DFT results

α-cristobalite SiO2(101) slab with a surface concentration of 4.9 F atoms per nm², ligand transfer F* + AlCl(CH3)2 → CH3* + AlFCl(CH3), which hands CH3 to a top Si atom (originally bonded to 3 O and 1 F), 1.63 nm² cell by transition-state theory on HSE06-D3(BJ)//r2SCAN+rVV10 (remark: r2SCAN+rVV10 missed its lab check on barriers; a higher saddle may lie on the way) => log10 of the rate of crossing the barrier in s⁻¹ (from the gas at 1 Torr, per free site, 150 °C) -5.0, log10 of the rate of crossing the barrier in s⁻¹ (from the gas at 1 Torr, per free site, 250 °C) -4.2, log10 of the rate of crossing the barrier in s⁻¹ (from the gas at 1 Torr, per free site, 350 °C) -3.6, log10 of the rate constant of crossing the barrier in s⁻¹ (from the adsorbed state, 150 °C) 0.9, log10 of the rate constant of crossing the barrier in s⁻¹ (from the adsorbed state, 250 °C) 2.9, log10 of the rate constant of crossing the barrier in s⁻¹ (from the adsorbed state, 350 °C) 4.3
amorphous indium gallium zinc oxide with an atomic ratio of In:Ga:Zn = 5:1:6, O atom (bonded to 4 In; 3.67 Å from the defect) at interstitial H (charge -1; as a hydroxyl; nearest metals Zn at 2.4 Å, Zn at 2.5 Å, In at 2.5 Å, Zn at 2.5 Å and In at 2.9 Å) by LAK on r2SCAN geometries (remark: such values missed their lab check; a learned potential made the glass; metals trap two of the electrons, and in HSE06 such forms are almost never as stable as charge +1; includes a lasting rearrangement of the glass) => quadrupole coupling C_Q of ¹⁷O -1.87 MHz
pair of neutral Mo and Rh atoms in vacuum, lowest electronic state found, head-on collision, by centre-of-mass energy by scalar-relativistic MP2 (remark: not checked against measurements; far from CCSD(T), as second order isn't enough) => distance of closest approach (at 3 eV) 1.579 Å, distance of closest approach (at 10 eV) 1.481 Å, distance of closest approach (at 30 eV) 1.331 Å
gaseous MnMe(CO)3⁺, sextet, cation of: tricarbonyl(methyl)manganese by PBE0-D3(BJ)//ωB97X-D3(BJ) (remark: a ground state's spin is unsure) => electronic energy of the quartet relative to the sextet 0.23 eV
SiClOC(CH3)(CHC(CH3)(O))* → acac* + SiCl* on the Si-terminated NiSi2(111) surface, acac: acetylacetonate by rev-vdW-DF2 (remark: this method missed its lab check) => activation barrier from the adsorbed reactant 1.24 eV
the gas-phase dissociative ionization e⁻ + SiCpF → SiCp⁺ + F + 2 e⁻ by CCSD(T)//ωB97X-D3(BJ) (remark: not checked against measurements) => thermochemical threshold energy at 0 K 11.26 eV
CO2 adsorbed on the Ru (10-15) facet by detailed balance with unit sticking on r2SCAN+rVV10//rev-vdW-DF2 (remark: the same calculation in rev-vdW-DF2 missed its lab check on binding energies) => log10 of the desorption rate constant in s⁻¹ (200 °C) 0.7, log10 of the desorption rate constant in s⁻¹ (300 °C) 3.4, log10 of the desorption rate constant in s⁻¹ (400 °C) 5.3
a free-standing (100) film of 6 cation layers cut from monoclinic (P21/c) HfO2, with 1 HCl taken up on each face per 27 Å² cell by r2SCAN+rVV10 (remark: not checked against measurements) => mean bond length in cation layer 1 (counted from the surface, mean of both faces) 2.133 Å, mean bond length in cation layer 2 (counted from the surface, mean of both faces) 2.123 Å, mean bond length in cation layer 3 (counted from the surface, mean of both faces) 2.125 Å
Mo3Al (Pm-3n), H trapped at a vacancy of Al, H next to 3 Mo, including the vacancy's formation, H taken from H2 gas, removed Al referred to the pure element by RPBE on rescaled r2SCAN geometries (remark: not checked against measurements) => solution energy (without zero-point energy) 3.22 eV, solution energy (with zero-point energy from r2SCAN) 3.26 eV
wet-etch step in which aqueous OH⁻ breaks the In-Sb bond of the InSb cluster model In(OH)2(H2O)-SbH2, 3 further explicit waters, etchant at 1 mol/L, hydrolysis by ωB97M-V/C-PCM//B3LYP-D4 (remark: this method missed its lab check; includes the metal's uptake of water; the metal may hold too few waters) => Gibbs energy of the reactant complex relative to the separated reactants (25 °C) -58.9 kJ/mol, Gibbs energy of the intermediate relative to the separated reactants (with the bond broken and no new group other than water on the metal, 25 °C) 29.6 kJ/mol, Gibbs energy of the second transition state relative to the separated reactants (H transfer, 25 °C) 60.9 kJ/mol, Gibbs energy of the product complex relative to the separated reactants (25 °C) 14.2 kJ/mol
monoclinic ZrO2, H_i, charge +1, no free-carrier scattering, 1e20 defects/cm³, 300 K, relaxation-time approximation by HSE06 (partly with r2SCAN force constants) + T-matrix and Boltzmann transport (remark: the same calculation in r2SCAN missed its lab check on dopants that give free carriers; the defect's scattering is probably a little low; the host's anharmonic force constants fit less well than usual) => phonon frequency (below which 50% of the heat is carried) 2.8 THz, phonon mean free path (below which 50% of the heat is carried) 31 nm
clean Cu(111), reaction Ru(EtCp)2 → C14H17Ru* + H* (by C-H scission; Ru(EtCp)2 = bis(ethylcyclopentadienyl)ruthenium) at a full inhibitor layer of pyridine (bound by pyridine → C5H4N* + ½ H2; 4.7 per nm²), 1.48 nm² cell by rev-vdW-DF2//r2SCAN+rVV10 (remark: not checked against measurements; the inhibitors move aside, over an unknown barrier) => transition-state energy (relative to the separated reactants) 2.21 eV, activation barrier (from the adsorbed state) 2.74 eV, shift of the transition-state energy by the inhibitor (inhibited less uninhibited surface, each at its best site) 1.87 eV, reaction energy (from the separated reactants to the adsorbed products) 1.80 eV
MoO2Cl2 adsorption on Ge(100)-2×1 with a single Cl on each atom of every dimer, coverage 0.78 per nm², intact by r2SCAN+rVV10 => deformation energy of the surface 0.17 eV, deformation energy of the adsorbate 0.03 eV, interaction energy of the deformed adsorbate and surface -0.62 eV, nonlocal dispersion term of the adsorption energy -0.36 eV, zero-point energy change on adsorption 0.02 eV, highest harmonic wavenumber of the adsorbate 1028 cm-1
the reaction MoO2(acac)2(g) + 1/3 HCOOH(g) → Mo(s) + 11/3 CH3CHO(g) + 3 CO(g), acac: acetylacetonate by RPBE//rev-vdW-DF2 (remark: this method missed its lab check, putting depositions too far uphill) => electronic reaction energy 5.10 eV, reaction free energy with each gas at 1 bar (200 °C) 0.36 eV, reaction free energy with each gas at 1 bar (300 °C) -0.52 eV, reaction free energy with each gas at 1 bar (400 °C) -1.40 eV
low-density amorphous InGaZnO4 (4.75 g/cm³) with one O atom replaced by N, at an O site originally bonded to Ga at 1.86 Å, Ga at 1.89 Å, In at 2.23 Å, Fermi level at the conduction band minimum, against ½N2 and ½O2 by DD-PBE0 (remark: a learned potential made the glass; not checked against measurements, and a related check on crystals missed; one site in one model) => formation energy (charge -1) 2.87 eV
rutile GeO2 (P42/mnm), Ga on Ge's site next to a vacancy of O, charge +1, atom: O with 2 Ge at 1.79 to 1.99 Å and 1 Ga at 1.88 Å, 1.9 Å from the defect by r2SCAN ΔSCF (remark: such values missed their lab check) => core-level O 1s binding-energy shift (relative to the perfect crystal) 0.53 eV, initial-state part of the O 1s shift (relative to the perfect crystal) 0.58 eV, final-state (screening) part of the O 1s shift (relative to the perfect crystal) -0.05 eV
amorphous indium gallium zinc oxide with an atomic ratio of In:Ga:Zn = 2:1:3, Zn atom (bonded to 4 O; 3.79 Å from the defect) at interstitial H (charge -1; as H on metal; nearest metals Ga at 1.7 Å, Zn at 2.0 Å, Zn at 2.4 Å, Zn at 2.8 Å and Zn at 3.2 Å) by HSE06 on r2SCAN geometries (remark: such values missed their lab check; a learned potential made the glass; usually not the lowest form at this charge) => quadrupole coupling C_Q of ⁶⁷Zn 29.7 MHz
pair of neutral Al and Ag atoms in vacuum, lowest electronic state found, relative to the separate atoms by scalar-relativistic r2SCAN (remark: not checked against measurements) => interaction energy (1.8 Å apart) 1.054 eV, interaction energy (2 Å apart) -0.974 eV, interaction energy (2.2 Å apart) -1.817 eV
a-Si3N4 with an areal density of 4.3 per nm² for NH2 and 4.3 per nm² for NH, reaction CHO2* + H* → H2 + CO2* at a full inhibitor layer of HCOOH (bound by HCOOH + NH2* → CHO2* + NH3; 4.3 per nm²), 1.16 nm² cell by transition-state theory on ωB97M-V//r2SCAN+rVV10 (remark: r2SCAN+rVV10 missed its lab check on layers' densities and losses; its edge-sharing tetrahedra may be unusually reactive; one patch of a glass that a learned potential made; the slab has a lower form) => Arrhenius activation energy of the forward reaction (250 °C) 3.74 eV, log10 of the rate constant of the forward reaction in s⁻¹ (250 °C) -22.5, log10 of the reverse rate constant in s⁻¹ (250 °C) 4.4
Ge (Fd-3m) substitutionally doped with 1.4×10²¹ cm⁻³ B (3.12 at.%), periodic array of neutral dopants, at the undoped r2SCAN lattice, no spin-orbit coupling, conduction band edge taken at L by HSE06 on r2SCAN geometries (remark: this method missed its lab check; the band edge that is followed isn't the host's outermost in this method) => computed change in the band gap on doping (between the host-like band edges) -0.089 eV
dissociation step [Ni(HSO4)(H2O)5]⁺ = [Ni(SO4)(H2O)5] + H⁺ (aqueous), ligand, in any protonation state: sulfate by r2SCAN-D4/SMD//B3LYP-D4 with 12 explicit outer waters (remark: the same calculation in ωB97M-V/SMD missed its lab check; the method's mean absolute error on like measurements is 2.6 log units) => pKa at 25 °C -3.1
interstitial H at the coincidence interface of Si-terminated CoSi2(111) with Ru(0001), most stable interstitial site, one solute atom per 0.86 nm², matched at 7:13 surface cells, rotated by 5.2°, Ru strained by 2% and 2% by r2SCAN (remark: not checked against measurements; an idealized interface, with no sites tried inside the Ru) => segregation energy from an interstitial site in bulk CoSi2 (negative if bound) -0.90 eV
gas-phase dissociative ionization e⁻ + InMe(acac) → In(acac) + CH3⁺ + 2 e⁻, acac: acetylacetonato by B2GP-PLYP-D3(BJ)//ωB97X-D3(BJ) (remark: not checked against measurements) => thermochemical threshold energy at 0 K 10.39 eV
gas-phase dissociative electron attachment e⁻ + GaCl3(NHMe2) → GaCl2(NHMe2)⁻ + Cl by B2GP-PLYP-D3(BJ)//ωB97X-D3(BJ) (remark: not checked against measurements) => thermochemical threshold energy at 0 K 2.35 eV
LaPt2B (P6_222), r2SCAN structure by r2SCAN + Boltzmann transport with a constant mean free path (remark: this method missed its lab check; a component's sign depends on the scattering that is assumed) => ordinary weak-field Hall coefficient at 295 K (negative if electron-like) (field along a) 0.858 ×10⁻¹⁰ m³/C, ordinary weak-field Hall coefficient at 295 K (negative if electron-like) (field along c) -20.3 ×10⁻¹⁰ m³/C, ordinary weak-field Hall coefficient at 295 K (negative if electron-like) (averaged over directions) -6.19 ×10⁻¹⁰ m³/C
the reactant complex of the gas-phase ligand exchange Rh(CH2CHCH2)3 + Al(CH3)3 → Rh(CH2CHCH2)2(CH3) + Al(CH2CHCH2)(CH3)2, singlet by ωB97X-D3(BJ) => entropy at 298 K and 1 bar relative to the separated reactants -206.8 J/(mol K), total Hirshfeld charge on the first reactant's atoms 0.35 e
amorphous indium gallium zinc oxide with an atomic ratio of In:Ga:Zn = 1:1:2, In atom (bonded to 6 O at 2.06 to 2.47 Å), defect-free, quenched sample 3 by r2SCAN with semicore states (remark: such values missed their lab check, which had only other elements; a learned potential made the glass; the sign means little, as η is near 1) => quadrupole coupling C_Q of ¹¹⁵In 229 MHz
TiSi2 (Cmcm), randomly placed Si vacancies, 12.1 per 100 lattice sites, or 18% of the Si sites by PBEsol => typical distance from Ti to the nearest Ti 3.14 Å, typical distance from Ti to the nearest Si 2.51 Å, typical distance from Si to the nearest Si 2.44 Å
N loss from CH3N* to give CH3* and N* on N/Ti-terminated TiN(100) by rev-vdW-DF2 (remark: not checked against measurements) => reaction energy (each species adsorbed separately) 1.16 eV
the reaction CH3NH* → CH3N* + H* on Si-terminated NbSi2(10-12) by rev-vdW-DF2 => N-H distance in the transition state (breaking bond) 1.50 Å, magnitude of the transition state's imaginary frequency (rigid slab) 1238 cm-1, net Bader charge on the adsorbate in the transition state -1.17 e, zero-point correction to the forward barrier -0.24 eV
adsorption layer of CH3C on the molybdenum/nitrogen-terminated (001) facet of beta-phase Mo2N, 1.08 nm² cell by rev-vdW-DF2 (remark: a forced packing, past saturation) => work function (10.2 per nm²) 2.86 eV, mean Bader charge per adsorbate (10.2 per nm²) -0.59 e
wurtzite GaN with Zn on 16.7% of the cation sites and Si on 16.7% of the cation sites, (0001) film at +2% biaxial strain, one quasi-random Ga32Zn8Si8N48 cell by r2SCAN+rVV10 (remark: not checked against measurements) => electromechanical coupling kt² 2.8 %